zircon (ZrSiO4), magnesium incorporated on the silicon sublattice (Mg(Si)) / HSE06 (remark: this charge state isn't settled) / closest magnesium–oxygen distance, charge state +4 1.91 Å / Δr(Mg) from the lattice site, q = +4 2.13 Å / closest magnesium–oxygen distance, charge state +3 1.84 Å / Δr(Mg) from the lattice site, q = +3 1.98 Å / closest magnesium–oxygen distance, charge state +2 1.83 Å / Δr(Mg) from the lattice site, q = +2 1.74 Å